Calculated properties

Calculations on BaCrP2O8 in P-3 with hybrid DFT (HSE06) yield a theoretical least direct gap of 2.15 eV.